{"formula": "TiRuRhIn", "sg": "F-43m", "case": "(1 1 0) surface, d_slab = 8.8 Å", "xc": "hybrid DFT (HSE06)", "electronic DOS in a window of about ±0.2 eV centered on the Fermi energy [states/eV per atom]": 0.375}
{"formula": "AuAgIn", "case": "(001) slab, roughly 9 Å in thickness, outermost Au sites occupied by Cu", "xc": "DFT (PBEsol)", "remark": "doubtful", "electronic DOS in a window of about ±0.2 eV centered on the Fermi energy [states/eV per atom]": 0.329}
{"formula": "LaNi4Si2", "sg": "I4/mcm", "case": "(1 0 1) surface, d_slab = 7.7 Å", "xc": "hybrid DFT (HSE06)", "electronic DOS in a window of about ±0.2 eV centered on the Fermi energy [states/eV per atom]": 0.489}
{"formula": "HfZr4C4N", "sg": "I4/mmm", "xc": "hybrid DFT (HSE06)", "electronic DOS in a window of about ±0.2 eV centered on the Fermi energy [states/eV per atom]": 0.123}
{"formula": "Ta3WC3", "sg": "R3m", "case": "(11-20) surface, d_slab = 7.7 Å", "xc": "r²SCAN+SOC", "electronic DOS in a window of about ±0.2 eV centered on the Fermi energy [states/eV per atom]": 0.497}
{"formula": "WPt3", "sg": "Pmmn", "case": "(1 0 0) surface, d_slab = 9.1 Å", "xc": "HSEsol+SOC", "electronic DOS in a window of about ±0.2 eV centered on the Fermi energy [states/eV per atom]": 0.473}
{"formula": "WRhPt", "sg": "I4mm", "case": "(1 1 0) surface, d_slab = 7.8 Å", "xc": "vdW-DF2", "electronic DOS in a window of about ±0.2 eV centered on the Fermi energy [states/eV per atom]": 1.008}
{"formula": "ZrV2Ru3", "sg": "P4/mmm", "case": "(110) surface, 8.4 Å film", "xc": "DFT (LDA)", "electronic DOS in a window of about ±0.2 eV centered on the Fermi energy [states/eV per atom]": 1.217}
{"formula": "WMoIrAg", "sg": "Pmm2", "case": "(0 1 0) surface, d_slab = 6.7 Å", "xc": "v2-sregTM", "electronic DOS in a window of about ±0.2 eV centered on the Fermi energy [states/eV per atom]": 0.744}
{"formula": "Y2Pt4InGa", "sg": "P-3m1", "case": "(10-10) surface, d_slab = 7.7 Å", "xc": "HISS+SOC", "remark": "doubtful", "electronic DOS in a window of about ±0.2 eV centered on the Fermi energy [states/eV per atom]": 0.374}
{"formula": "Si2C", "sg": "I-4m2", "case": "(100) surface, 4.9 Å film", "xc": "DFT (r2SCAN)", "electronic DOS in a window of about ±0.2 eV centered on the Fermi energy [states/eV per atom]": 0.278}
{"formula": "Sc4InGaN2", "sg": "P-6m2", "xc": "r²SCAN+SOC", "electronic DOS in a window of about ±0.2 eV centered on the Fermi energy [states/eV per atom]": 0.501}
{"formula": "Sc3Au2Ga4", "sg": "C2/m", "case": "(0 0 1) surface, d_slab = 21.9 Å", "xc": "SG4", "electronic DOS in a window of about ±0.2 eV centered on the Fermi energy [states/eV per atom]": 0.483}
{"formula": "YCuSi", "sg": "P63/mmc", "xc": "DFT (LDA)", "electronic DOS in a window of about ±0.2 eV centered on the Fermi energy [states/eV per atom]": 0.488}
{"formula": "WRhPtNi", "sg": "I-4m2", "xc": "r²SCAN-L", "electronic DOS in a window of about ±0.2 eV centered on the Fermi energy [states/eV per atom]": 0.632, "mean Fermi velocity ⟨v_F⟩ [10⁵ m/s]": 4.052}
{"formula": "kotulskite (palladium monotelluride)", "case": "(11-20) surface, d_slab = 6.2 Å", "xc": "DFT (PBEsol)", "remark": "doubtful", "electronic DOS in a window of about ±0.2 eV centered on the Fermi energy [states/eV per atom]": 0.454}
{"formula": "Hf2Ru6C", "sg": "Fm-3m", "case": "(1 1 1) surface, d_slab = 13.7 Å", "xc": "DFT (r2SCAN)", "electronic DOS in a window of about ±0.2 eV centered on the Fermi energy [states/eV per atom]": 0.978}
{"formula": "MgLa2Al", "sg": "Fm-3m", "case": "(1 1 0) surface, d_slab = 10.8 Å", "xc": "DFT (r2SCAN)", "electronic DOS in a window of about ±0.2 eV centered on the Fermi energy [states/eV per atom]": 0.790}
{"formula": "CaNiIn2", "case": "(001) slab, thickness t ≈ 8 Å", "xc": "vdW-DF3-opt2", "electronic DOS in a window of about ±0.2 eV centered on the Fermi energy [states/eV per atom]": 0.705}
{"formula": "TiVRuSn", "sg": "F-43m", "case": "(1 1 0) surface, d_slab = 4.4 Å", "xc": "DFT (r2SCAN)", "electronic DOS in a window of about ±0.2 eV centered on the Fermi energy [states/eV per atom]": 0.600, "spin polarization near E_F [%]": 55.80, "maximum spin magnetic moment on a single atom [Bohr magnetons]": 2.386}
{"formula": "V2SnPt2Se10", "sg": "Cm", "case": "sheet, 1 layer", "xc": "rVV10", "electronic DOS in a window of about ±0.2 eV centered on the Fermi energy [states/eV per atom]": 0.359, "spin polarization near E_F [%]": 54.27, "maximum spin magnetic moment on a single atom [Bohr magnetons]": 1.255}
{"formula": "FeCoNi3", "sg": "Cmcm", "xc": "hybrid DFT (HSE06)", "electronic DOS in a window of about ±0.2 eV centered on the Fermi energy [states/eV per atom]": 0.362, "spin polarization near E_F [%]": -39.05, "maximum spin magnetic moment on a single atom [Bohr magnetons]": 3.359}
{"formula": "ScNiP", "sg": "Pnma", "case": "(100) surface, 12.5 Å film", "xc": "DFT (LDA)", "electronic DOS in a window of about ±0.2 eV centered on the Fermi energy [states/eV per atom]": 0.496}
{"formula": "Cu4Al", "case": "(110) film, about 12 Å thick ({210} on the underlying cubic axes), with Ni for the outermost Cu", "xc": "DFT (PBEsol)", "electronic DOS in a window of about ±0.2 eV centered on the Fermi energy [states/eV per atom]": 0.433}
{"formula": "Mn2ZnC", "case": "(11-20) film, about 8 Å thick (on the ordered crystal's own axes)", "xc": "DFT (PBEsol)", "electronic DOS in a window of about ±0.2 eV centered on the Fermi energy [states/eV per atom]": 0.667, "spin polarization near E_F [%]": -2.94, "maximum spin magnetic moment on a single atom [Bohr magnetons]": 2.410}
{"formula": "dicobalt germanide (Co2Ge)", "sg": "P4/nmm", "case": "(0 0 1) surface, d_slab = 11.7 Å", "xc": "DFT (r2SCAN)", "electronic DOS in a window of about ±0.2 eV centered on the Fermi energy [states/eV per atom]": 0.759, "spin polarization near E_F [%]": -35.29, "maximum spin magnetic moment on a single atom [Bohr magnetons]": 1.644}
{"formula": "SrPtAs", "case": "(11-20) slab, ≈11-Å-thick layer with the outermost Sr substituted by Ba, indices in the ordered crystal's lattice basis", "xc": "HISS+SOC", "electronic DOS in a window of about ±0.2 eV centered on the Fermi energy [states/eV per atom]": 0.292}
{"formula": "VW2CN2", "sg": "P-6m2", "case": "(11-20) surface, d_slab = 8.5 Å", "xc": "v2-sregTM", "electronic DOS in a window of about ±0.2 eV centered on the Fermi energy [states/eV per atom]": 0.435}
{"formula": "Ba3LaO4", "sg": "C2/m", "xc": "r²SCAN+D3(BJ)-ATM", "electronic DOS in a window of about ±0.2 eV centered on the Fermi energy [states/eV per atom]": 0.225}
{"formula": "Zr2Ti3Ge4", "sg": "P21/c", "case": "(1 0 0) surface, d_slab = 13.0 Å", "xc": "DFT (r2SCAN)", "electronic DOS in a window of about ±0.2 eV centered on the Fermi energy [states/eV per atom]": 0.707}
{"formula": "dinickel silicide (Ni2Si)", "sg": "P4/nmm", "case": "(1 0 0) surface, d_slab = 15.3 Å", "xc": "hybrid DFT (HSE06)", "electronic DOS in a window of about ±0.2 eV centered on the Fermi energy [states/eV per atom]": 0.173}
{"formula": "Pt8In", "sg": "I4/mmm", "case": "(0 0 1) surface, d_slab = 3.9 Å", "xc": "mBEEF", "electronic DOS in a window of about ±0.2 eV centered on the Fermi energy [states/eV per atom]": 1.208}